When CsHO (Pnma) is calculated with GGA-PBEsol, the V/N is 17 A^3/atom.
When the (100) surface of ZrTaC2 (P4/nmm) (9.6 Å film) is calculated with vdW-DF-cx, the vacuum work function is 3.3 eV.